Calculations on NH2NH adsorbed on Ru(0001) precovered with 2.0 CH2CHCHCH2 per nm² (1.02 nm² cell) with rev-vdW-DF2 (remark: this method missed its lab check on clean surfaces) yield a formation energy (reference species: NH₃(g), H₂(g)) of 0.47 eV and an adsorption energy difference from the bare surface (positive if weaker) of 0.43 eV.
With rev-vdW-DF2, we obtain for cyclo[C(CH₃)(SiCl₂)CHCHCHCH] in the adsorbed state on the (210) facet of HfSi terminated by silicon (Miller indices for b < c < a) (remark: this method missed its lab check) a formation energy with CH₄(g), SiH₄(g), HCl(g) and H₂(g) as reference species of 2.58 eV.